With GGA-PBEsol, we obtain for tetragonal K₂CdGeO₄ (I4̄) a lowest zone-centre optic mode frequency (negative when imaginary) of 77.19 cm-1. Calculations on monoclinic Pb₂CN₂Br₂ (C2/m) with SG4 yield a hole eff. mass (directional harmonic avg.) of 0.635 m_e and a frequency of the highest optical mode at Γ in the computed cell of 1978 cm-1. Calculations on a (100) surface slab of Y₈Ag₂Ga (approximately 8 Å thick, indexed in the ordered unit cell, with Li on the outermost Ag sites) with GGA-PBEsol yield a near-Fermi-level density of states (DOS, window half-width ≈ 0.2 eV) of 1.343 states/eV per atom. With HSE06 hybrid DFT, we obtain for the (100) surface of tetragonal Y₄CS₃ (I4/mmm) (d_slab = 13.4 Å) a near-Fermi-level density of states (DOS, window half-width ≈ 0.2 eV) of 0.301 states/eV per atom.